reaction Ir(cod)(Cp)* + O* → Ir(cod)* + cyclo[CH(O)CHCHCHCH]* on Ir(211) precovered with 7.7 O per nm², 1.82 nm² cell, cod: 1,5-cyclooctadiene by rev-vdW-DF2 (remark: this method missed its lab check on clean surfaces' barriers; the path may rise further; the barrier may be too low, as DFT didn't follow the whole path; only an estimate, as no saddle converged) → activation energy relative to the separately adsorbed reactants 1.42 eV